DFT results

Task: estimate the r²SCAN+rVV10 result for Al₈Te₁₂S₃ (C2/c, monoclinic).
Answer: calculated band gap Eg 0.79 eV

Task: estimate the HSE06 result for BaTa2O6 (Pmc21).
Answer: calculated band gap Eg 4.17 eV
Experimentally, BaTa2O6 (orthorhombic) has a band gap of 4.1 eV.

Task: estimate the r²SCANh result for Ag₁₆Be₇NiGe₈S₃₂ (C2, monoclinic).
Answer: calculated band gap Eg 1.94 eV

Task: estimate the HSE06 result for Cd₂Sb₃Br (C2/c, monoclinic).
Answer: calculated band gap Eg 1.37 eV